(100) 180° domain wall in orthorhombic Pca21 HfO₂, with the tetragonal pattern reversed and the polar layers shifted by half a cell | HSE06 on r2SCAN+rVV10 geometries (remark: not checked against measurements) | domain wall formation energy (DWE) 857.6 mJ/m² | Eb for whole-wall migration by one step, oxygen staying within its cation tetrahedron 317.9 mJ/m²